{"formula": "nickel silicide (NiSi)", "sg": "Pnma", "case": "chromium hopping between interstitial positions, c > a > b", "xc": "DFT (r2SCAN)", "Bader charge of Cr (at the transition state) [e]": 0.60, "magnetic moment of Cr (at the transition state) [μB]": 2.64, "relaxation volume (at the transition state) [Å³]": 22.2, "shortest Cr-Ni distance (at the transition state) [Å]": 2.24, "shortest Cr-Si distance (at the transition state) [Å]": 2.32}
{"formula": "Ti2CN", "sg": "I4_1/amd", "case": "chromium hopping between interstitial positions, ordered alloy", "xc": "DFT (r2SCAN)", "Bader charge of Cr (at the transition state) [e]": 0.83, "magnetic moment of Cr (at the transition state) [μB]": 0.33, "relaxation volume (at the transition state) [Å³]": 18.9, "shortest Cr-N distance (at the transition state) [Å]": 1.80, "shortest Cr-C distance (at the transition state) [Å]": 1.87, "shortest Cr-Ti distance (at the transition state) [Å]": 2.07}